HSE06 predicts that monoclinic MgO5Sn2 (C2/c) has a theoretical E_g^dir of 3.84 eV.

HSE06 gives orthorhombic AlCuSTe (I212121) a theoretical E_g^dir of 1.77 eV and a theoretical band gap with SOC of 1.65 eV.

HSE06 gives orthorhombic AsSbSe3 (Pnma) a theoretical E_g^dir of 0.98 eV.

HSE06 predicts that tetragonal BrH4P (P4/nmm) has a theoretical E_g^dir of 5.42 eV.